Q: What does rev-vdW-DF2 give for Ag_2 cluster on α-cristobalite SiO2(101) with 4.9 single silanols per nm² (unreacted adsorbed state) (remark: the same calculation in r2SCAN+rVV10 missed its lab check; the flat form isn't level)?
A: The energy of the heaped or upright form less the flat-lying form is -0.02 eV.

Q: What does r²SCAN give for an O atom (bonded to 2 In and 1 Zn; 3.70 Å from the defect) at interstitial H (charge -1; as a hydroxyl; nearest metals Ga at 2.4 Å, Zn at 2.6 Å, In at 2.8 Å, Zn at 3.3 Å and Zn at 3.4 Å) in a-InGaZnO4 at a low density of 4.75 g/cm³ (remark: such values missed their lab check; a learned potential made the glass; metals trap two of the electrons, and in HSE06 such forms are almost never as stable as charge +1; includes a lasting rearrangement of the glass)?
A: The ¹⁷O QCC (C_Q) is 2.82 MHz and the asymmetry parameter η of the electric field gradient tensor is 0.46.

Task: estimate the DD-RSH-CAM result for the point defect Co_i in ordered Ga0.125Al0.875N (space group Cm) (atomically ordered alloy) (remark: a lower state may be missing; less sure for a partly filled d or f shell; this method missed its lab check).
Answer: (+2/+1) level relative to the valence band maximum 2.61 eV and (+2/+1) level's depth below the conduction band minimum 3.38 eV

Task: estimate the RPBE//r²SCAN+rVV10 result for the reaction Ge2H6(g) → GeH3* + GeH3* (dissociative adsorption) at the two atoms of the upper terrace's last dimer (bare Si and bare Si) on stepped Si(001)-(2×1) with rebonded SB steps, H-terminated except at the reaction site (4.73 nm² simulation cell) (remark: r2SCAN+rVV10 missed its lab check on barriers; other bonds change too; the product isn't quite the equation's).
Answer: Ea,rev 1.19 eV

Task: estimate the RPA@PBEsol//r²SCAN+rVV10 result for SiMe3(NMe2) adsorbed on fluorinated monoclinic HfO2(001), with 7.6 bridging F per nm² (adsorbed as the whole molecule, 0.95 per square nanometre) (remark: not checked against measurements; one of several forms of this termination; the surface is metastable, as it has a lower form).
Answer: E_ads (negative for stable adsorption) -1.14 eV

Q: What does r²SCAN give for two hcp ruthenium(0001) electrodes joined by 7 boron atoms per square nanometre (stack order bottom → top, close-packed rows ∥) (remark: an idealized interface)?
A: The net Bader charge per unit area of the B is -0.7 e/nm².

Task: estimate the CCSD(T)//ωB97X-D3(BJ) result for the gas-phase dissociative electron attachment e⁻ + BH(NEt2) → BH + NEt2⁻ (remark: not checked against measurements).
Answer: thermochemical threshold at 0 K 3.77 eV

Task: estimate the PBEsol on rescaled r²SCAN geometries result for the W-Cl pair (W on Cu's site and Cl on Cu's site) in Cu (space group Fm-3m) (108-site supercell, 2.47 Å apart, on lattice sites 2.53 Å apart, sharing 4 host neighbours) (remark: the same calculation in r2SCAN missed its lab check on indium's pairs in Cu and Ag).
Answer: binding energy Eb (positive values indicate an attractive interaction) -0.026 eV

Task: estimate the HSE06 ΔSCF on r²SCAN+rVV10 geometries result for a surface Al atom (bonded to F and 3 O; 1.6 Å below the adsorbate-free surface's top heavy atom) beside intact adsorbed AlMe3 on am-Al2O3 with a surface F concentration of 7.2 at./nm² (0.90 nm⁻² coverage) (remark: its lab check passed, but had no case like this; one small patch, and a learned potential made the glass; the surface is metastable, as it has a lower form; partly dissociated, with a bond stretched by over 18%; its calibration, in a metal, may not carry over; at best metastable, as a reacted form is lower; a bond of the surface opens).
Answer: Al 2p3/2 BE (vs. E_vac of the adsorbate-free surface, one-point calibration to experiment) 81.15 eV

Task: estimate the r²SCAN with spin–orbit coupling + Boltzmann transport with a constant mean free path result for CrSi2-type NbGe2 (structure optimized with r2SCAN) (remark: the same calculation in r2SCAN missed its lab check).
Answer: weak-field ordinary Hall coefficient at 295 K with the magnetic field along the a axis 3.05 ×10⁻¹⁰ m³/C, weak-field ordinary Hall constant at 295 K for a c-axis field (positive if hole-like) 1.68 ×10⁻¹⁰ m³/C and low-field ordinary Hall constant at 295 K, averaged over field directions (positive if hole-like) 2.59 ×10⁻¹⁰ m³/C

Q: What does r²SCAN-D4//ωB97X-D3(BJ) give for the gas-phase reaction e + TaClBr2 → TaClBr + Br⁺ + 2e (remark: not checked against measurements; a ground state's spin is unsure)?
A: The thermochemical threshold at 0 K is 15.98 eV.

Q: What does RPBE//rev-vdW-DF2 give for the surface reaction NH3(ads) + O(ads) → NH2(ads) + OH(ads) on Mo(111)?
A: The ΔE‡ from the separately adsorbed reactants is 0.17 eV.

Q: What does harmonic transition-state theory on optB88-vdW//rev-vdW-DF2 give for SiFI3* → SiI3* + F* on the Si-terminated NiSi2(111) surface (remark: the same calculation in rev-vdW-DF2 missed its lab check on barriers; the path may rise further; only an estimate, as no saddle converged)?
A: The log10 of the forward rate constant in s⁻¹ at 200 °C is 9.1, the log10 of the forward rate constant in s⁻¹ at 300 °C is 9.7, the log10 of the forward rate constant in s⁻¹ at 400 °C is 10.1, the log10 kb (s⁻¹ per site, unit coverages) at 300 °C is 0.0 and the log10 of the reactive uptake coefficient per gas-surface collision at T = 300 °C is -1.1.

Task: estimate the a collision-limit estimate on r²SCAN-D4//PBE0-D3(BJ) result for the gas-phase reaction B(OEt)3 → B(OEt)2 + OEt (remark: not checked against measurements).
Answer: log₁₀ of the upper-bound high-pressure-limit rate coefficient in s⁻¹ at 200 °C -36.5, log₁₀ of the upper-bound high-pressure-limit rate coefficient in s⁻¹ at 300 °C -26.4 and log₁₀ of the upper-bound high-pressure-limit rate coefficient in s⁻¹ at 400 °C -19.3